First-principles data

According to MS-B86bl, La2CdSi [Pmmm] has a density of states within about 0.2 eV of the Fermi energy of 0.691 states/eV per atom. At the PET-MAD-S 1.6 (machine-learned potential) level, intermetallic Mg<sub>2</sub>Ag<sub>3</sub>Sn [C2/m] shows an atomic volume of 18.8 Å³/atom.